* Hf2ZrSSe5 (Cm, #8): r2SCAN+D3(BJ) volume per atom 24.9 Å³ per atom
* beta-HGaO2 (Pmn21, #31), magnesium atom occupying a gallium lattice site, site fraction 1/8: PBEsol substitution energy E_sub 0.52 eV
* L12 LaPb3 (Pm-3m), (111) surface, 5.7 Å film: PBE E_surf 0.51 J m-2
* Sn2Si4C5Ge (P3m1, #156), neutral vacant silicon site (site 1 of 4), relative to the pure elements, supercell of 36 atoms: LDA (remark: doubtful: it includes the strain energy of another functional's geometry) formation energy -0.18 eV
* L21-TiNi2Al (110) surface, slab thickness = 4.2 Å: PBE E_surf 1.83 J m-2
* W2MoSi6 (C222), (001) surface, 19.8 Å film: PBE vacuum work function 4.24 eV
* Al2Ga3P5 (I-4m2), (100) surface, 3.9 Å film: PET-OMat-S+D3(BJ) (machine-learned potential) E_surf 0.88 J m-2
* beta-NaFeO2-type zinc germanium nitride (100) surface, slab thickness = 13.8 Å: PBEsol (remark: doubtful: it includes the strain energy of another functional's geometry) E_surf 1.69 J m-2
* PtPdNi2Si3Ge (Pm): PBEsol E_f -0.59 eV atom⁻¹
* TiVN2 (110) surface (P4/mmm, #123), slab thickness = 4.1 Å: PBEsol vacuum work function 3.17 eV
* Zn4SnSiO8 (F-43m, #216): r2SCAN calculated maximum gap around the Fermi energy 1.852 eV, calculated highest occupied to lowest unoccupied eigenvalue gap 1.852 eV
* Nb2CSn MAX phase, neutral vacant carbon site, supercell of 32 atoms: PBEsol mean density of states in a window of roughly ±0.4 eV centred on E_F 0.513 states/eV per atom